| Crystal | Symmetry | System | Theory | Ionization potential (IP) [eV] |
|---|---|---|---|---|
| GeSi2 | Imma | (010) surface, 5.8 Å film, hydrogen-capped | HSE06@PBE | 4.90 |